formula & space group & method & mean electron effective mass [m_e] \\
\hline
KBr$_{2}$F & P4/mmm, no. 123 & r²SCAN+rVV10 & 0.43 \\
YSeS & Immm, no. 71 & DFT-r2SCAN & 0.28 \\
lutetium pyrogermanate & P4$_{1}$2$_{1}$2, no. 92 & DFT-r2SCAN & 0.42 \\
Cs3Tl3CrBr8 & C2/m & r²SCAN+U+rVV10 & 4.40 \\
C$_{4}$H$_{6}$N$_{2}$OS & P2$_{1}$2$_{1}$2$_{1}$, no. 19 & r²SCAN+rVV10 & 5.00 \\
Ca2CdSnBr8 & P2/m & r²SCAN+rVV10 & 1.40 \\
Cs$_{2}$RbHgH$_{5}$ (cesium rubidium mercury hydride) & I4/mcm, no. 140 & DFT-r2SCAN & 0.52 \\
PbYbBr4 & P2/m & r²SCAN+rVV10 & 0.85 \\
Zr$_{2}$ON$_{2}$ & Pnma, no. 62 & DFT-r2SCAN & 0.74 \\
Ra$_{2}$SbCl & R-3m, no. 166 & r²SCAN+rVV10 & 0.43 \\
Ca$_{2}$RuIrO$_{6}$ (calcium ruthenium iridium oxide) & C2/m, no. 12 & DFT-r2SCAN & 1.80 \\
Ba$_{3}$Fe$_{2}$ZrO$_{8}$ (barium iron zirconium oxide) & P-3m1, no. 164 & r²SCAN+U & 5.80 \\